First-principles data

P-3m1 Pr2O2S(01-11) on Pmn21 Cu2ZnSiS4(110) | r²SCAN+rVV10 | work of separation 0.67 J/m^2 | shortest distance across the interface 1.95 Å | interfacial dipole shift -1.15 eV
Fm-3m Pt(111) on I4/mmm Na4OI2(001) | r²SCAN+rVV10 | shortest distance across the interface 2.77 Å | interfacial dipole shift 1.89 eV
hexagonal TaSi2(10-10) grown on cubic TiW(100) [bcc (100)] | r²SCAN+rVV10 | work of separation 4.73 J/m^2 | shortest distance across the interface 2.40 Å | contact potential 0.77 eV
hexagonal CdSe(10-10) contacted by tetragonal TaMoN(001) | r²SCAN+rVV10 with HSE06 band edges (remark: this method failed a lab check: a barrier's change between two metals on one substrate) | Φ_Bn -0.11 eV | Φ_Bp 1.57 eV
interface of AlAs0.875Sb0.125 with Al0.9375Ga0.0625As grown on GaAs(001) | HSE06+SOC | E_c(Al0.9375Ga0.0625As) - E_c(AlAs0.875Sb0.125) 0.084 eV | E_v(AlAs0.875Sb0.125) - E_v(Al0.9375Ga0.0625As) 0.260 eV | calculated bandgap of AlAs0.875Sb0.125 1.624 eV | calculated bandgap of Al0.9375Ga0.0625As 1.968 eV
Mo in place of Ti at the interface of TiSi(010) on Si(110), 0.8×10¹⁴ per cm² | r²SCAN (remark: the contact is strongly strained; an idealized interface; this method failed its lab check) | energy of segregation to the interface from within TiSi -0.27 eV
orthorhombic BaCu2Se2(101) grown on cubic SrF2(111) | r²SCAN+rVV10 | work of separation 0.62 J/m^2 | shortest distance across the interface 2.39 Å | interfacial dipole shift 1.67 eV
amorphous Hf0.9Pr0.1O1.95 on GaN | r²SCAN with hybrid band edges (remark: a learned potential made the glass; this method failed a lab check: barrier for electrons; 4f levels left out) | E_c(Hf0.9Pr0.1O1.95) - E_c(GaN) 1.827 eV